{"compound": "Ag3SnSe4", "space_group": "I-42m", "system": "Cd_Ag defect (site 2 of 2), 1 in 12", "method": "r²SCAN+SOC", "remark": "doubtful: it includes the strain energy of another functional's geometry", "substitutional energy [eV]": -1.5}
{"compound": "Nb3Te", "space_group": "Pm-3n", "system": "I substituting for Te, 1 in 8", "method": "PBEsol", "substitutional energy [eV]": 1.8}
{"compound": "laitakarite (Bi4Se3)", "system": "Sc_Bi defect (6-fold site), 1 in 16", "method": "HSE06+D3(BJ)", "substitutional energy [eV]": -3.5}
{"compound": "MnFe2Al", "space_group": "I4/mmm", "system": "Mg_Mn defect, 1 in 8", "method": "N12", "remark": "doubtful: it includes the strain energy of another functional's geometry", "substitutional energy [eV]": 1.6}
{"compound": "ZrGe2N4", "space_group": "R3m", "system": "Fe substituting for Ge (3-fold site), 1 in 8", "method": "r2SCAN", "substitutional energy [eV]": 1.2}
{"compound": "LaScTl2Se4", "space_group": "P2/m", "system": "Cd_Sc defect, 1 in 4", "method": "PBEsol", "substitutional energy [eV]": 3.7}
{"compound": "Rb2CuBr3", "space_group": "Pnma", "system": "Cl_Br defect (site 1 of 3), 1 in 24", "method": "r²SCAN+D3(BJ)-ATM", "remark": "doubtful: it includes the strain energy of another functional's geometry", "substitutional energy [eV]": -0.3}
{"compound": "Mg2C3", "space_group": "C2/m", "system": "N_C defect (5-fold site), 1 in 36", "method": "PET-OMAD-S+D3(BJ) (machine-learned potential)", "substitutional energy [eV]": -1.8}
{"compound": "zinc-blende ZnO", "system": "Ni_Zn defect, 1 in 27", "method": "PBEsol", "substitutional energy [eV]": 2.5}
{"compound": "MgHg2Te3", "space_group": "Cc", "system": "Sb_Te defect (site 1 of 3), 1 in 18", "method": "HSE06", "remark": "doubtful: it includes the strain energy of another functional's geometry", "substitutional energy [eV]": 1.7}
{"compound": "WMo9Ge4Si2", "space_group": "P1", "system": "Sn_Si defect (next to 10 Mo), 1 in 4", "method": "r2SCAN", "substitutional energy [eV]": 1.9}
{"compound": "In2MnTeO8", "space_group": "Cmmm", "system": "Mg substituting for In, 1 in 4", "method": "HSE06", "remark": "doubtful: it includes the strain energy of another functional's geometry", "substitutional energy [eV]": -0.5}
{"compound": "tetragonal BaTiO3", "space_group": "P4mm", "system": "Sc substituting for Ba, 1 in 8", "method": "r²SCAN+SOC", "remark": "doubtful: it includes the strain energy of another functional's geometry", "substitutional energy [eV]": 0.7}
{"compound": "TiNbWCo9", "space_group": "Amm2", "system": "Ir substituting for Co (next to 8 Co, 2 Nb and 2 W), 1 in 18", "method": "HSE06", "substitutional energy [eV]": -1.2}
{"compound": "BaRh4Si4", "space_group": "I4/m", "system": "As_Si defect, 1 in 12", "method": "SevenNet-l3i5 (machine-learned potential)", "substitutional energy [eV]": 0.7}
{"compound": "MgNi4Zn", "space_group": "F-43m", "system": "Ag substituting for Zn, 1 in 4", "method": "PBEsol", "substitutional energy [eV]": 0.3}